Formula & System & Theory & Remark & Result \\
\hline
F-43m GaSb containing 5.5×10²⁰ cm⁻³ of Zn_Ga defects (3.12% of Ga sites) & ordered doping with neutral centers, lattice parameters constrained to undoped r2SCAN+rVV10 values, excluding spin-orbit coupling & r2SCAN meta-GGA & the same calculation in HSE06 missed its lab check & calculated change in Eg on adding as many holes to the undoped host in jellium 0.001 eV; shift of the absorption edge to higher energy in the dopant-free host with the same number of holes in jellium 0.487 eV; hole optical effective mass (undoped host, same hole concentration, jellium background) 0.321 m_0; unscreened plasma energy of the undoped host at the same hole concentration with a jellium background 1.54 eV \\
F-43m ZnSe containing 6.9×10²⁰ cm⁻³ of Na_Zn defects (3.12% of Zn sites) & periodic dopants in charge state q = 0, undoped lattice parameters from r2SCAN, w/o SOC & LAK on r2SCAN geometries & the same calculation in HSE06 missed its lab check & calculated change in Eg on adding as many holes to the undoped host in jellium 0.013 eV; shift of the absorption edge to higher energy in the dopant-free host with the same number of holes in jellium 0.282 eV; hole optical effective mass (undoped host, same hole concentration, jellium background) 0.721 m_0; unscreened plasma energy of the undoped host at the same hole concentration with a jellium background 1.15 eV \\
GaAlAs₂:Si (P-4m2, 12.5% of Ga sites, [Si] = 1.4×10²¹ cm⁻³) & ordered alloy, periodically repeated neutral dopants, lattice constants fixed at the undoped r2SCAN values, no SOC & HSE06 on r2SCAN geometries & this method missed its lab check & calculated shift in band-gap energy when the undoped host is given as many electrons, balanced by a uniform positive background charge -0.018 eV \\
Se-doped GaSb (F-43m, 6.25% of Sb sites substituted, 1.1×10²¹ cm⁻³) & ordered doping with neutral centers, lattice parameters constrained to undoped r2SCAN+rVV10 values, excluding spin-orbit coupling & HSE06 on r2SCAN geometries & this method missed its lab check & calculated shift in band-gap energy when the undoped host is given as many electrons, balanced by a uniform positive background charge -0.010 eV \\